Simulation summary

When W₃TaMo₂Al₂ (Pmm2) is calculated with HSEsol, the transverse speed of sound in a polycrystal is 3.322 km/s and the elastic Debye temperature is 444.1 K.
When Sc4Si3GeO14 (R-3m) is calculated with DFT-r2SCAN, the density is 4.508 g/cm³, the mean distance to the nearest neighbour is 1.854 Å, the lattice constant a is 6.621 Å, the lattice constant c is 16.32 Å, the mean distance from Si to its 6 nearest neighbours is 1.782 Å and the mean distance from Ge to its 6 nearest neighbours is 1.873 Å.
We ran DFT-PBEsol on a slab cut parallel to the (001) plane of Pt₅Ni₄ (roughly 8 Å in thickness, a {210} face of the cubic parent, outermost nickel substituted with copper) and found that its magnetic moment is 0.25 μB per atom.
We ran DFT-r2SCAN on VMoSi (P6̄2m) and found that its formation energy is -0.39 eV per atom.
When SbH₄Br (P4/nmm) is calculated with rev-vdW-DF2, the calculated band gap is 3.11 eV.
We ran DFT-r2SCAN on a neutral Ga monovacancy (V(Ga)) in MgPd₄Zn₂Ga (P4/mmm) (32 atoms/cell) and found that its density of states within about 0.4 eV of the Fermi level is 0.250 states/eV per atom.
We ran r²SCAN+SOC on In at the Hg position (In(Hg)) (site 2 of 2) in CdHg₃Te₄ (P4̄m2) (substitution level 1/12) (remark: doubtful: it includes the strain energy of another functional's geometry) and found that its substitution energy is 0.07 eV.
When Cl at the O position (Cl(O)) in FeVO₄ (I4̄m2) (substitution level 1/16) is calculated with DFT-PBEsol, the lattice constant a is 5.795 Å, the lattice constant c is 8.133 Å and the mean distance from the doped site to its 2 nearest neighbours is 2.306 Å.
We ran HLE17 on the (112̄0) facet of Al₄N₂PAs (P3m1) (slab thickness = 5.3 Å) and found that its electron affinity is 4.34 eV.
We ran DFT-HSE06 on the (11-20) surface of NiAg2Cu4 (R3m) (4.0 Å film) and found that its largest spin moment on one atom is 0.941 μB.
When the (110) surface of V3Al (P4/mmm) (8.6 Å film) is calculated with PET-OMat-S (machine-learned potential), the surface energy is 2.32 J/m².
When Rb₂TeCl₂Br₄ (I4/m) is calculated with r²SCAN+D4 (remark: doubtful), the calculated band gap is 2.20 eV.
We ran DFT-PBEsol on Ca₂HfPbO₆ (P2₁/c) (remark: without LO-TO splitting) and found that its highest zone-center phonon is 696 cm⁻¹.
We ran HSE12s on the (100) surface of Ti2Ni2Al (P4/mbm) (6.7 Å film) and found that its calculated band gap is 0.00 eV.
We ran MACE-MPA-0 (machine-learned potential) on Y₅Ga₃Ge (Cm) and found that its shear modulus (Hill average) is 38.73 GPa, its Young's modulus (Hill average) is 95.81 GPa, its highest zone-centre vibration of the computed cell is 178.6 cm⁻¹, its energy of mixing from Y5Ga4 and Y5Ge4 in the C2/m structure is -12.17 meV/atom, its Poisson's ratio (Hill average) is 0.237 and its longitudinal speed of sound in a polycrystal is 4.547 km/s.
We ran DFT-r2SCAN on a (001) film of CrPd4 (about 8 Å thick, with V for the outermost Cr) (remark: doubtful) and found that its work function is 4.83 eV.
When Al at the B position (Al(B)) in SrIr₂B₂ (Fddd) (substitution level 1/12) is calculated with DFT-PBEsol, the substitution energy is 0.80 eV.
We ran DFT-PBEsol on Mn₅Os (P1) and found that its volume is 11.0 Å³ per atom.
When TiPdTe₄ (P3̄m1) is calculated with r²SCAN+rVV10, the lattice constant a is 3.932 Å and the lattice constant c is 11.88 Å.
We ran rev-vdW-DF2 on the (010) facet of LaIrIn₂ (Cmcm) (slab thickness = 5.1 Å) (remark: doubtful: it includes the strain energy of another functional's geometry) and found that its surface energy is 1.03 J/m².
When the (010) facet of Sr₂Au₃Ag (Cm) (slab thickness = 7.1 Å) is calculated with DFT-HSE06, the density of states within about 0.2 eV of the Fermi level is 0.339 states/eV per atom.
We ran PET-MAD-S 1.6 (machine-learned potential) on the (110) facet of Ti₂PdCu₂ (P4/nmm) (slab thickness = 4.5 Å) and found that its surface energy is 1.82 J/m².
When MgNi₂In (P4/mmm) is calculated with AM05, the density of states within about 0.4 eV of the Fermi level is 0.557 states/eV per atom.
When vanadium at the Si position in AlSiCN (P3m1) (substitution level 1/18) is calculated with DFT-HSE06, the calculated widest gap near the Fermi level is 1.318 eV, the calculated gap between filled and empty levels is 1.207 eV, the net spin moment of the cell is 1 μB and the largest spin moment on one atom is 1.001 μB.